Simulation summary

α-NaFeO2 (R-3m), (11-20) surface, 7.6 Å film by DFT-PBE (remark: not the ground state) → mean nearest-neighbour (NN) spacing 1.994 Å, film thickness measured between the outermost atomic centers 6.637 Å, shortest interatomic distance d_min 1.794 Å
Au2AgSn (No. 187) by DFT-PBEsol → formation enthalpy 0.00 eV/atom